## Si3C (P-4m2)
r2SCAN+rVV10 results
theoretical density: 2.73 g/cm3
E_compound − E_competing phases: 410 meV/atom
crystal binding energy relative to isolated atoms: 5.29 eV/atom
electronic DOS g(EF): 0.08 per eV per atom

## hexagonal Sc8Hf3TaN12 (0001) (P6_3/mmc)
DFT-r2SCAN results
surface energy: 2.9 J/m²

## cubic NaSc3O3N (Pm-3m)
DFT-r2SCAN results
ΔHf: -2.9 eV/atom

## orthorhombic CaTi2O5 (Pmmn)
Boltzmann equation in the hybrid HSE06 results
ratio of coherences' conductivity κC to total lattice thermal conductivity at 300 K (Boltzmann equation, HSE06): 8.69 %
highest-to-lowest directional ratio of lattice thermal conductivity κl at 300 K obtained by solving the BTE with HSE06: 2.09
smallest eigenvalue of κ_lat (HSE06, phonon BTE, T = 300 K): 3.46 W/mK
mean fractional phonon linewidth ⟨Γ/ω⟩ at T = 300 K from HSE06: 2.1 %
directionally averaged HSE06 κL at 300 K: 5.02 W/mK

## TaOBr2 (C2/m)
vdW-DF-cx results
V/N: 24 A^3/atom

## rhombohedral MoSiC2 (R3m)
DFT-r2SCAN results
V/N: 10 A^3/atom

## Sr3Hg3Sb4 (I-43d), temperature: 300
Boltzmann equation in PBEsol results
PBEsol-BTE average phonon linewidth normalized by frequency at 300 K: 3.40 %
κC/(κP + κC) at T = 300 K (PBEsol phonon BTE): 19.23 %

## rhombohedral PtI2 (platinum(II) iodide) (R-3)
DFT-HSE06 results
computed band gap: 2.1 eV

## half-Heusler HfPdSn (F-43m), gap: own, wavelength: 365, period: 100, width: 30, height: 150
r2SCAN, with independent particles results
Re(ñ) of the film at 365 nm: 3.36
extinction coefficient k of the film at 365 nm: 3.14

## rhombohedral PbBi3 (R-3m)
r2SCAN+rVV10, from the Fermi surface results
average plasma frequency ωp: 5.08 eV

## monoclinic Nb3VO5 (P2_1/m)
r2SCAN+U results
magnetic moment: 0.0 μB/atom

## rhombohedral FeCr3O6 (R3)
r2SCAN+U results
magnetic moment: 0.4 μB/atom